Computed values

ScB2N3 (space group P63/mcm), on the lattice of AlB2N3; rev-vdW-DF2; min. optical phonon freq. at Γ (imag. as negative): -280.0 cm⁻¹